We ran vdW-DF-C09 on Hf3IrAu2Al3 (P-62m) (remark: doubtful: it includes the strain energy of another functional's geometry) and found that its formation energy per atom is -0.75 eV/atom.
When CrZn6Ga6 intermetallic (C2/m) is calculated with DFT (PBEsol), the total magnetic moment per atom is 0.20 Bohr magnetons per atom.
We ran SCAN+rVV10 on AlMo intermetallic (R-3m) and found that its average DOS within approximately ±0.4 eV of the Fermi level is 0.601 states/eV per atom and its energy relative to the C2/m phase is 154.1 meV/atom.
When Co4Ag3 (R-3m) (+1.5% uniaxial strain along [11-20], other dimensions held) is calculated with DFT (PBEsol), the average DOS within approximately ±0.2 eV of the Fermi level is 0.648 states/eV per atom, the spin polarisation of the electronic states near the Fermi level is -53.50 %, the largest single-site spin moment (m_max) is 1.761 μ_B, the strain energy is 2.573 meV/atom and the σ_uniaxial (tensile > 0) is 4.041 GPa.